Compound; Symmetry; Theory; me* [m0]
Pb3CdSe3Te; R3m; r2SCAN meta-GGA; 0.21
Co4As4SeS3; R3; DFT (PBEsol); 1.82
IrPTe; Pca21; DFT (PBEsol); 0.55
Na6AgAuO2; P-6m2; DFT (PBEsol); 0.80
I3F; Cmc21; rVV10; 0.31
Rb3Cl2Br; P-3m1; DFT-LDA; 0.37
Mn3ReGa4Si4; I4mm; HISS; 0.95
Sn2GeSiO8; C2/m; MGGAC; 0.28
ZnSiO3; R3c; HSE06 hybrid DFT; 0.34
Hf4ZrS5Se5; P3m1; r2SCAN meta-GGA; 0.69
Ga5P2As2Sb; R3m; HSE06 hybrid DFT; 0.09
Mg6ZnO7; I4/mmm; DFT (PBEsol); 0.40